Simulation summary

[DFT-r2SCAN] YZrPt2 in P21/m: density of states at the Fermi level with spin-orbit coupling = 0.65 per eV per atom, SOC-corrected cohesive energy = 6.23 eV atom⁻¹
[DFT-r2SCAN] Pd2HfIn in Fm-3m: density of states at the Fermi level with spin-orbit coupling = 0.53 per eV per atom
[DFT-r2SCAN] UNiGe in Pnma: density of states at the Fermi level with spin-orbit coupling = 0.72 per eV per atom
[DFT-r2SCAN] Pt3Zn2Ga in P-3m1: density of states at the Fermi level with spin-orbit coupling = 0.43 per eV per atom